Ge3Si [P-4m2, No. 115], -3% isotropic strain within the (100) plane by GFN1-xTB (tight binding) => strain energy per atom 17.76 meV per atom, average in-plane stress (σ_xx + σ_yy)/2 (tensile > 0) -3.779 GPa
RbKCa2F6 (rubidium potassium calcium fluoride) [Fm-3m, No. 225], +3% strain applied along the [001] axis by GGA-PBE => strain energy per atom 4.331 meV per atom, axial stress under uniaxial loading (tensile positive) 2.461 GPa
ZnSiPAs [R3m, No. 160], -1% isotropic strain within the (0001) plane by GGA-PBEsol (remark: doubtful: it includes the strain energy of another functional's geometry) => strain energy per atom -3.360 meV per atom
Cd4S3Se [P3m1, No. 156], -1.5% (0001) biaxial strain, out-of-plane dimension fixed by Stillinger-Weber (force field) => strain energy per atom 5.372 meV per atom, average in-plane stress (σ_xx + σ_yy)/2 (tensile > 0) -2.313 GPa
WO3 [Pm-3m], -3% uniaxial strain along [111] by PET-MAD-S 1.6 (machine-learned potential) => strain energy per atom 6.876 meV per atom, axial stress under uniaxial loading (tensile positive) -5.238 GPa
LaBiAl2O6 (lanthanum bismuth aluminum oxide) [R32, No. 155], -3% isotropic strain within the (0001) plane by GGA-PBE => strain energy per atom 27.99 meV per atom, average in-plane stress (σ_xx + σ_yy)/2 (tensile > 0) -13.82 GPa
Pb2NbZrO6 (lead niobium zirconium oxide) [P4/mmm, No. 123], -1% isotropic strain within the (001) plane by CHGNet 0.3.0 (machine-learned potential) => strain energy per atom 2.643 meV per atom, average in-plane stress (σ_xx + σ_yy)/2 (tensile > 0) -2.878 GPa
Pr2TiAlO6 [R-3], +1% uniaxial strain along [0001] by SevenNet-l3i5 (machine-learned potential) => strain energy per atom 0.693 meV per atom, axial stress under uniaxial loading (tensile positive) 1.866 GPa
HfO2 [Pca21], -0.75% biaxial strain in the (001) plane by LDA => strain energy per atom 1.971 meV per atom, average in-plane stress (σ_xx + σ_yy)/2 (tensile > 0) -3.991 GPa
Ge9Si [R3m, No. 160], -1.2% isotropic strain within the (0001) plane by Tersoff (force field) => strain energy per atom 3.882 meV per atom, average in-plane stress (σ_xx + σ_yy)/2 (tensile > 0) -2.354 GPa
NaLiTa2O6 (sodium lithium tantalum oxide) [R3, No. 146], +1.5% strain applied along the [0001] axis by MACE-MPA-0 (machine-learned potential) => strain energy per atom 1.431 meV per atom, axial stress under uniaxial loading (tensile positive) 2.628 GPa
Mo-Fe-Al compound MoFe2Al [I4/mmm, No. 139], -4.5% (001) biaxial strain, out-of-plane dimension fixed by SevenNet-l3i5 (machine-learned potential) (remark: doubtful) => strain energy per atom 80.48 meV per atom, average in-plane stress (σ_xx + σ_yy)/2 (tensile > 0) -24.39 GPa
Cu2CoSnSe4 [I-42m], -1.2% biaxial strain in the (110) plane by PET-OMat-S (machine-learned potential) => strain energy per atom 1.977 meV per atom, average in-plane stress (σ_xx + σ_yy)/2 (tensile > 0) -1.149 GPa
WMoS4, sheet, -1.5% uniaxial strain in its plane, at right angles to a shortest lattice vector by GFN1-xTB (tight binding) => strain energy per atom 2.075 meV per atom, σ_2D (uniaxial, tensile positive) -1.494 N/m
VRuO4 [Cmmm], -2.4% uniaxial strain along [001] by CHGNet 0.3.0 (machine-learned potential) (remark: doubtful: it relaxed to a cell whose proportions differ from the given one's by over 8%) => strain energy per atom 2.167 meV per atom, axial stress under uniaxial loading (tensile positive) -1.891 GPa
Sr2MoCrO6 [P4/mmm], +1% biaxial strain in the (001) plane by PET-OMat-S (machine-learned potential) (remark: not the ground state) => strain energy per atom 2.310 meV per atom, average in-plane stress (σ_xx + σ_yy)/2 (tensile > 0) 2.879 GPa
SnPt2S3Se3 [P3m1, No. 156], +1.5% strain applied along the [11-20] axis by rev-vdW-DF2 => strain energy per atom 1.827 meV per atom, axial stress under uniaxial loading (tensile positive) 1.878 GPa
hexagonal close-packed La, +1.6% (0001) biaxial strain, out-of-plane dimension fixed by PET-OMat-S (machine-learned potential) => strain energy per atom 2.696 meV per atom, average in-plane stress (σ_xx + σ_yy)/2 (tensile > 0) 0.700 GPa
TiMoN2 (titanium molybdenum nitride) [P-6, No. 174], +1% strain applied along the [11-20] axis by GGA-PBE => strain energy per atom 1.036 meV per atom, axial stress under uniaxial loading (tensile positive) 3.399 GPa
Rb2AgInBr6 (rubidium silver indium bromide) [Fm-3m, No. 225], +1.2% isotropic strain within the (001) plane by GGA-PBEsol => strain energy per atom 1.154 meV per atom, average in-plane stress (σ_xx + σ_yy)/2 (tensile > 0) 0.528 GPa
CuAlTi2O6 (copper aluminum titanium oxide) [R3, No. 146], -2.25% isotropic strain within the (0001) plane by r²SCAN+D3(BJ)-ATM => strain energy per atom 14.03 meV per atom, average in-plane stress (σ_xx + σ_yy)/2 (tensile > 0) -10.68 GPa
WTiO4 (tungsten titanium oxide) [I-4m2, No. 119], -1% isotropic strain within the (001) plane by PET-MAD-S 1.6 (machine-learned potential) => strain energy per atom 4.485 meV per atom, average in-plane stress (σ_xx + σ_yy)/2 (tensile > 0) -6.646 GPa
In5GaSe6 (indium gallium selenide), two-dimensional structure, both in-plane lattice constants changed by +2% by PET-OMat-S+D3(BJ) (machine-learned potential) => strain energy per atom 5.701 meV per atom, mean in-plane 2D stress (positive = tensile) 1.271 N/m
rock-salt NaF [Fm-3m, No. 225], -2% isotropic strain within the (001) plane by MACE-MPA-0 (machine-learned potential) => strain energy per atom 2.995 meV per atom, average in-plane stress (σ_xx + σ_yy)/2 (tensile > 0) -1.867 GPa
InGaScAlO6 [Cm], +2.4% biaxial strain in the (001) plane by MACE-MPA-0 (machine-learned potential) => strain energy per atom 11.95 meV per atom, average in-plane stress (σ_xx + σ_yy)/2 (tensile > 0) 6.300 GPa
Zr2GeSiO8 [I-4], -3.6% uniaxial strain along [001], other dimensions held by MACE-MPA-0 (machine-learned potential) => strain energy per atom 14.05 meV per atom, axial stress under uniaxial loading (tensile positive) -12.37 GPa
AlN (aluminum nitride) [F-43m, No. 216], +0.8% isotropic strain within the (001) plane by GGA-PBE => strain energy per atom 1.135 meV per atom, average in-plane stress (σ_xx + σ_yy)/2 (tensile > 0) 2.107 GPa
Ga2NAs [P3m1, No. 156], under +4.5% shear between [11-20] and [1-100] by MACE-MPA-0 (machine-learned potential) => strain energy per atom 3.242 meV per atom, shearing stress (τ) 1.330 GPa
Ge9C [Cm], +3% biaxial strain in the (010) plane by GGA-PBEsol (remark: doubtful) => strain energy per atom 19.21 meV per atom
Si3Ge3N8 [Pm, No. 6], +1% (001) biaxial strain, out-of-plane dimension fixed by GGA-PBE (remark: doubtful) => strain energy per atom 3.255 meV per atom
CuInSe2 (copper indium selenide) [Pmn21, No. 31], -2% isotropic strain within the (010) plane by GGA-PBE => strain energy per atom 6.033 meV per atom, average in-plane stress (σ_xx + σ_yy)/2 (tensile > 0) -1.835 GPa
rock-salt MgO, +2.4% (001) biaxial strain, out-of-plane dimension fixed by rigid-ion Morse (force field) => strain energy per atom 12.39 meV per atom, average in-plane stress (σ_xx + σ_yy)/2 (tensile > 0) 8.050 GPa